Calculations on the H interstitial neighboring an O self-interstitial in m-HfO₂ (charge +1, at a 3-fold site of O, C1 symmetry, local vibrational mode: the 2nd highest of 4, a bend or wag of H across its bond to O) with DFT (r2SCAN) yield a harmonic frequency of 917 cm⁻¹ and an ω_harm (¹⁶O→¹⁸O, one O at 0.97 Å from defect H) of 913 cm⁻¹. With DFT (r2SCAN), we obtain for Cu on Zn's site next to interstitial H in wurtzite ZnO (P63mc) (charge 0, Cs symmetry, local vibrational mode: the 2nd highest of 4, a bend or wag of H across its bond to O) a harmonic frequency of 802 cm⁻¹ and an ω_harm (¹⁶O→¹⁸O, one O at 0.99 Å from defect H) of 800 cm⁻¹. With HSE06 at r2SCAN's lattice, we obtain for Pt on a lattice site neighboring the H interstitial in diamond cubic Si (Fd3̄m) (charge -1, C1 but nearly Cs symmetry, local vibrational mode: the 2nd highest of 3, a bend or wag of H across its bond to Pt) (remark: the ground state's spin is unsure) a harmonic frequency calculated in the 64-atom host supercell with one k-point of 641 cm⁻¹. With HSE06 at r2SCAN's lattice, we obtain for the H interstitial neighboring the H interstitial in zircon-type HfSiO₄ (charge 0, C2 symmetry, local vibrational mode: the highest of 2, mainly a stretch of H-H) a harmonic frequency of 4466 cm⁻¹.